Computed values

- amorphous GaZnO_x (Ga/Zn = 5/1), O atom (bonded to 3 Ga; 3.60 Å from the defect) at an O vacancy holding two H (charge 0; as two H on metals; the missing O was bonded to 3 Ga; nearest metals Ga at 1.7 Å, Ga at 1.9 Å, Ga at 2.0 Å, Ga at 3.2 Å and Zn at 3.2 Å): LAK on r2SCAN geometries (remark: such values missed their lab check; a learned potential made the glass; includes a lasting rearrangement of the glass) ¹⁷O quadrupole coupling constant (C_Q) 5.11 MHz
- amorphous InGaO_x (In/Ga = 1/1), O atom (bonded to 1 In and 2 Ga at 1.83 to 2.11 Å), pristine structure from quench run 6: LAK on r2SCAN geometries (remark: such values missed their lab check; a learned potential made the glass) ¹⁷O quadrupole coupling constant (C_Q) 5.06 MHz
- amorphous InGaO_x (In/Ga = 2/1), O atom (bonded to 3 In and 1 Ga; 3.53 Å from the defect) at interstitial H (charge -1; as a hydroxyl; nearest metals Ga at 2.5 Å, In at 2.6 Å, In at 2.7 Å, Ga at 2.8 Å and In at 3.5 Å): HSE06 on r2SCAN geometries (remark: such values missed their lab check; a learned potential made the glass; it may ionize in a larger cell; metals trap two of the electrons, and in HSE06 such forms are almost never as stable as charge +1) ¹⁷O quadrupole coupling constant (C_Q) 2.71 MHz
- amorphous indium gallium zinc oxide with an atomic ratio of In:Ga:Zn = 2:3:1, O atom (bonded to 2 In and 1 Ga; 2.71 Å from the defect) at an O vacancy holding two H (charge 0; as two H on metals; the missing O was bonded to 1 In and 2 Ga; nearest metals In at 1.9 Å, Ga at 2.0 Å, Ga at 2.5 Å, Ga at 3.2 Å and Ga at 3.6 Å): HSE06 on r2SCAN geometries (remark: such values missed their lab check; a learned potential made the glass; includes a lasting rearrangement of the glass) ¹⁷O quadrupole coupling constant (C_Q) 4.57 MHz
- amorphous indium gallium zinc oxide with an atomic ratio of In:Ga:Zn = 1:4:1, O atom (bonded to 1 In and 2 Ga; 3.96 Å from the defect) at interstitial H (charge -1; as a hydroxyl; nearest metals Ga at 2.5 Å, Zn at 2.7 Å, In at 2.7 Å, Ga at 3.0 Å and In at 3.0 Å): HSE06 on r2SCAN geometries (remark: such values missed their lab check; a learned potential made the glass; it may ionize in a larger cell; metals trap two of the electrons, and in HSE06 such forms are almost never as stable as charge +1; includes a lasting rearrangement of the glass) ¹⁷O quadrupole coupling constant (C_Q) 3.08 MHz
- amorphous Ga2O3, O atom (bonded to 3 Ga; 3.15 Å from the defect) at an O vacancy holding two H (charge +2; as one H on metal and a hydroxyl; the missing O was bonded to 3 Ga; nearest metals Ga at 1.9 Å, Ga at 2.3 Å, Ga at 2.5 Å, Ga at 2.7 Å and Ga at 2.9 Å): r2SCAN (remark: such values missed their lab check; a learned potential made the glass) ¹⁷O quadrupole coupling constant (C_Q) 4.79 MHz, EFG asymmetry parameter η 0.69
- amorphous InZnO_x (In/Zn = 1/2), O atom (bonded to 1 In and 3 Zn; 2.95 Å from the defect) at interstitial H (charge +1; as a hydroxyl; nearest metals Zn at 2.2 Å, Zn at 2.5 Å, In at 2.6 Å, In at 2.6 Å and In at 2.8 Å): HSE06 on r2SCAN geometries (remark: such values missed their lab check; a learned potential made the glass) ¹⁷O quadrupole coupling constant (C_Q) 2.27 MHz
- amorphous In-Ga-Zn oxide (In:Ga:Zn = 2:1:1), O atom (bonded to 1 In, 1 Ga and 1 Zn; 3.44 Å from the defect) at interstitial H (charge +1; as a hydroxyl; nearest metals Zn at 2.6 Å, In at 2.7 Å, In at 3.0 Å, In at 3.0 Å and In at 3.0 Å): LAK on r2SCAN geometries (remark: such values missed their lab check; a learned potential made the glass; includes a lasting rearrangement of the glass) ¹⁷O quadrupole coupling constant (C_Q) 5.14 MHz
- amorphous In-Ga oxide (In:Ga = 1:5), O atom (bonded to 3 Ga; 3.12 Å from the defect) at interstitial H (charge -1; as a hydroxyl; nearest metals Ga at 2.5 Å, Ga at 2.5 Å, Ga at 2.6 Å, Ga at 2.6 Å and Ga at 3.0 Å): HSE06 on r2SCAN geometries (remark: such values missed their lab check; a learned potential made the glass; metals trap two of the electrons, and in HSE06 such forms are almost never as stable as charge +1) ¹⁷O quadrupole coupling constant (C_Q) 5.25 MHz
- amorphous indium gallium zinc oxide with an atomic ratio of In:Ga:Zn = 2:1:2, O atom (bonded to 2 In and 1 Ga; 3.49 Å from the defect) at an O vacancy (charge +2; the missing O was bonded to 2 In and 1 Zn; nearest metals In at 2.3 Å, Zn at 2.6 Å, Zn at 2.8 Å, In at 2.9 Å and Zn at 3.2 Å): r2SCAN (remark: such values missed their lab check; a learned potential made the glass) ¹⁷O quadrupole coupling constant (C_Q) 5.49 MHz, EFG asymmetry parameter η 0.47
- amorphous InGaO_x (In/Ga = 1/2), O atom (bonded to 2 In and 2 Ga; to 2 In and 1 Ga without the defect; 2.79 Å from the defect) at an O vacancy holding one H (charge -1; as H on metal; the missing O was bonded to 1 In and 2 Ga; nearest metals Ga at 1.7 Å, Ga at 1.9 Å, In at 2.2 Å, In at 3.2 Å and Ga at 3.5 Å): HSE06 on r2SCAN geometries (remark: such values missed their lab check; a learned potential made the glass; the structure isn't a minimum in HSE06; metals trap two of the electrons, and in HSE06 such forms are almost never as stable as charge +1) ¹⁷O quadrupole coupling constant (C_Q) 3.00 MHz
- amorphous indium gallium zinc oxide with an atomic ratio of In:Ga:Zn = 1:2:1, O atom (bonded to 2 In and 1 Ga; 3.52 Å from the defect) at interstitial H (charge -1; as H on metal; nearest metals Ga at 1.6 Å, Zn at 2.6 Å, Ga at 2.8 Å, Zn at 2.9 Å and In at 3.0 Å): r2SCAN (remark: such values missed their lab check; a learned potential made the glass; usually not the lowest form at this charge; includes a lasting rearrangement of the glass) ¹⁷O quadrupole coupling constant (C_Q) 4.91 MHz, EFG asymmetry parameter η 0.72
- amorphous indium gallium zinc oxide with an atomic ratio of In:Ga:Zn = 10:1:1, O atom (bonded to 3 In; 3.26 Å from the defect) at an O vacancy holding one H (charge +1; as H on metal; the missing O was bonded to 1 In, 1 Ga and 1 Zn; nearest metals Ga at 1.8 Å, Zn at 2.0 Å, In at 2.2 Å, In at 3.3 Å and In at 3.7 Å): HSE06 on r2SCAN geometries (remark: such values missed their lab check; a learned potential made the glass; the structure isn't a minimum in HSE06) ¹⁷O quadrupole coupling constant (C_Q) 2.58 MHz
- amorphous Ga-Zn oxide (Ga:Zn = 2:1), O atom (bonded to 1 Ga and 2 Zn; 3.08 Å from the defect) at an O vacancy holding one H (charge +1; as H on metal; the missing O was bonded to 2 Ga and 1 Zn; nearest metals Ga at 1.9 Å, Zn at 2.0 Å, Ga at 2.5 Å, Ga at 2.5 Å and Zn at 3.5 Å): HSE06 on r2SCAN geometries (remark: such values missed their lab check; a learned potential made the glass; includes a lasting rearrangement of the glass) ¹⁷O quadrupole coupling constant (C_Q) 4.11 MHz
- amorphous In2O3, O atom (bonded to 3 In; 3.59 Å from the defect) at an O vacancy holding one H (charge +1; as H on metal; the missing O was bonded to 4 In; nearest metals In at 2.2 Å, In at 2.3 Å, In at 2.3 Å, In at 2.6 Å and In at 3.9 Å): r2SCAN (remark: such values missed their lab check; a learned potential made the glass) ¹⁷O quadrupole coupling constant (C_Q) 3.92 MHz, EFG asymmetry parameter η 0.77
- amorphous indium gallium zinc oxide with an atomic ratio of In:Ga:Zn = 1:1:2, O atom (bonded to 1 In, 1 Ga and 1 Zn; to 1 In, 1 Ga and 2 Zn without the defect; 1.73 Å from the defect) at an O vacancy (charge 0; the missing O was bonded to 1 In and 2 Zn; nearest metals Zn at 1.9 Å, Zn at 2.0 Å, Ga at 2.7 Å, In at 2.7 Å and Zn at 3.5 Å): r2SCAN (remark: such values missed their lab check; a learned potential made the glass; the sign means little, as η is near 1) ¹⁷O quadrupole coupling constant (C_Q) -3.18 MHz, EFG asymmetry parameter η 0.95
- amorphous indium gallium zinc oxide with an atomic ratio of In:Ga:Zn = 5:1:6, O atom (bonded to 2 In and 1 Ga; 3.90 Å from the defect) at interstitial H (charge -1; as H on metal; nearest metals In at 1.8 Å, Ga at 2.2 Å, Zn at 2.6 Å, Zn at 2.7 Å and Ga at 2.9 Å): LAK on r2SCAN geometries (remark: such values missed their lab check; a learned potential made the glass; usually not the lowest form at this charge) ¹⁷O quadrupole coupling constant (C_Q) 4.72 MHz
- amorphous InZnO_x (In/Zn = 1/5), O atom (bonded to 2 In and 2 Zn; 3.81 Å from the defect) at an O vacancy holding one H (charge +1; as H on metal; the missing O was bonded to 1 In and 3 Zn; nearest metals Zn at 2.1 Å, Zn at 2.2 Å, Zn at 2.4 Å, In at 2.4 Å and Zn at 3.1 Å): LAK on r2SCAN geometries (remark: such values missed their lab check; a learned potential made the glass; the sign means little, as η is near 1) ¹⁷O quadrupole coupling constant (C_Q) -2.12 MHz
- amorphous In-Ga-Zn oxide (In:Ga:Zn = 4:2:3), O atom (bonded to 2 In and 2 Zn; 2.93 Å from the defect) at an O vacancy (charge 0; the missing O was bonded to 2 In and 1 Zn; nearest metals In at 1.8 Å, Zn at 2.0 Å, In at 2.1 Å, In at 3.5 Å and Ga at 3.5 Å): HSE06 on r2SCAN geometries (remark: such values missed their lab check; a learned potential made the glass) ¹⁷O quadrupole coupling constant (C_Q) -1.44 MHz
- amorphous indium gallium zinc oxide with an atomic ratio of In:Ga:Zn = 1:3:2, O atom (bonded to 1 In, 1 Ga and 2 Zn; 3.92 Å from the defect) at an O vacancy holding two H (charge 0; as two H on metals; the missing O was bonded to 2 Ga and 2 Zn; nearest metals Zn at 1.9 Å, Ga at 2.0 Å, Ga at 2.1 Å, Zn at 2.4 Å and Zn at 3.4 Å): r2SCAN (remark: such values missed their lab check; a learned potential made the glass) ¹⁷O quadrupole coupling constant (C_Q) 4.14 MHz, EFG asymmetry parameter η 0.55
- amorphous GaZnO_x (Ga/Zn = 1/5), O atom (bonded to 1 Ga and 3 Zn; 2.68 Å from the defect) at interstitial H (charge -1; as H on metal; nearest metals Zn at 1.7 Å, Ga at 1.8 Å, Zn at 2.2 Å, Zn at 3.0 Å and Zn at 3.1 Å): HSE06 on r2SCAN geometries (remark: such values missed their lab check; a learned potential made the glass; usually not the lowest form at this charge) ¹⁷O quadrupole coupling constant (C_Q) 2.76 MHz
- low-density a-InGaZnO4 model with ρ = 4.75 g·cm⁻³, O atom (bonded to 1 In and 3 Zn; to 1 In and 2 Zn without the defect; 3.37 Å from the defect) at two interstitial H from a split H2 (charge 0; as one H on metal and a hydroxyl; the metals nearest to either H are Zn at 1.9 Å, In at 1.9 Å, Ga at 2.4 Å, In at 2.5 Å and Zn at 3.2 Å): LAK on r2SCAN geometries (remark: such values missed their lab check; a learned potential made the glass) ¹⁷O quadrupole coupling constant (C_Q) -0.89 MHz
- amorphous indium gallium zinc oxide with an atomic ratio of In:Ga:Zn = 1:3:6, O atom (bonded to 1 In, 1 Ga and 2 Zn at 1.85 to 2.21 Å), pristine structure from quench run 8: LAK on r2SCAN geometries (remark: such values missed their lab check; a learned potential made the glass) ¹⁷O quadrupole coupling constant (C_Q) 2.40 MHz
- amorphous indium gallium zinc oxide with an atomic ratio of In:Ga:Zn = 1:1:4, O atom (bonded to 1 Ga and 3 Zn at 1.90 to 2.10 Å), pristine structure from quench run 6: r2SCAN with semicore states (remark: such values missed their lab check; a learned potential made the glass) ¹⁷O quadrupole coupling constant (C_Q) -2.03 MHz
- amorphous InZnO_x (In/Zn = 5/1), O atom (bonded to 4 In; 2.41 Å from the defect) at interstitial H (charge -1; as H on metal; nearest metals In at 1.9 Å, In at 2.0 Å, In at 2.9 Å, Zn at 3.1 Å and Zn at 3.4 Å): LAK on r2SCAN geometries (remark: such values missed their lab check; a learned potential made the glass; usually not the lowest form at this charge; the sign means little, as η is near 1) ¹⁷O quadrupole coupling constant (C_Q) 0.89 MHz
- amorphous Ga-Zn oxide (Ga:Zn = 1:2), O atom (bonded to 4 Zn; 3.18 Å from the defect) at interstitial H (charge +1; as a hydroxyl; nearest metals Zn at 2.3 Å, Zn at 2.4 Å, Ga at 2.5 Å, Zn at 2.5 Å and Zn at 2.5 Å): r2SCAN (remark: such values missed their lab check; a learned potential made the glass) ¹⁷O quadrupole coupling constant (C_Q) -2.33 MHz, EFG asymmetry parameter η 0.55
- amorphous In-Ga oxide (In:Ga = 3:1), O atom (bonded to 3 In; to 4 In without the defect; 1.98 Å from the defect) at an O vacancy (charge +2; the missing O was bonded to 3 In; nearest metals In at 2.2 Å, In at 2.3 Å, In at 2.4 Å, Ga at 3.6 Å and Ga at 3.8 Å): r2SCAN (remark: such values missed their lab check; a learned potential made the glass; includes a lasting rearrangement of the glass) ¹⁷O quadrupole coupling constant (C_Q) 6.46 MHz, EFG asymmetry parameter η 0.13
- amorphous indium gallium zinc oxide with an atomic ratio of In:Ga:Zn = 2:1:3, O atom (bonded to 1 In, 1 Ga and 2 Zn; 3.39 Å from the defect) at an O vacancy holding two H (charge +2; as one H on metal and a hydroxyl; the missing O was bonded to 1 Ga and 3 Zn; nearest metals Zn at 1.9 Å, Zn at 2.0 Å, Zn at 2.3 Å, Ga at 3.1 Å and Zn at 3.4 Å): HSE06 on r2SCAN geometries (remark: such values missed their lab check; a learned potential made the glass) ¹⁷O quadrupole coupling constant (C_Q) 1.93 MHz
- amorphous InZnO_x (In/Zn = 1/3), O atom (bonded to 4 Zn; 2.41 Å from the defect) at interstitial H (charge -1; as a hydroxyl; nearest metals Zn at 2.4 Å, Zn at 2.4 Å, Zn at 2.7 Å, Zn at 2.8 Å and Zn at 2.9 Å): LAK on r2SCAN geometries (remark: such values missed their lab check; a learned potential made the glass; it may ionize in a larger cell; metals trap two of the electrons, and in HSE06 such forms are almost never as stable as charge +1; includes a lasting rearrangement of the glass) ¹⁷O quadrupole coupling constant (C_Q) -1.56 MHz
- amorphous indium gallium zinc oxide with an atomic ratio of In:Ga:Zn = 5:1:3, O atom (bonded to 3 In and 1 Zn; 2.76 Å from the defect) at an O vacancy holding one H (charge -1; as H on metal; the missing O was bonded to 2 In and 2 Zn; nearest metals Zn at 1.7 Å, Zn at 2.0 Å, In at 2.3 Å, In at 2.4 Å and Ga at 3.5 Å): r2SCAN (remark: such values missed their lab check; a learned potential made the glass; it may ionize in a larger cell; metals trap two of the electrons, and in HSE06 such forms are almost never as stable as charge +1) ¹⁷O quadrupole coupling constant (C_Q) 5.52 MHz, EFG asymmetry parameter η 0.24
- amorphous InZnO_x (In/Zn = 2/1), O atom (bonded to 3 In; 3.61 Å from the defect) at interstitial H (charge +1; as a hydroxyl; nearest metals Zn at 2.3 Å, In at 2.6 Å, In at 2.7 Å, In at 2.8 Å and In at 3.0 Å): r2SCAN (remark: such values missed their lab check; a learned potential made the glass) ¹⁷O quadrupole coupling constant (C_Q) 4.68 MHz, EFG asymmetry parameter η 0.63
- amorphous In-Ga-Zn oxide (In:Ga:Zn = 4:1:1), O atom (bonded to 2 In and 1 Zn; 3.12 Å from the defect) at an O vacancy holding one H (charge +1; as H on metal; the missing O was bonded to 3 In and 1 Zn; nearest metals In at 2.2 Å, In at 2.3 Å, Zn at 2.5 Å, In at 2.6 Å and Ga at 3.3 Å): HSE06 on r2SCAN geometries (remark: such values missed their lab check; a learned potential made the glass) ¹⁷O quadrupole coupling constant (C_Q) 5.65 MHz